Computed values

Compound, Symmetry, System, Functional, Remark, ΔE_B(Li 1s) relative to Li_i (q = +1) [eV]
quartz (O2Si), #154, "Al-Li pair (Al_Si–Li_i), charge 0, atom: Li with 4 O at 1.91 to 2.00 Å, 1 Al at 2.60 Å and 1 Si at 2.61 Å, part of the defect", HSE06 ΔSCF on r2SCAN geometries, "such values missed their lab check, which had only other elements", -1.51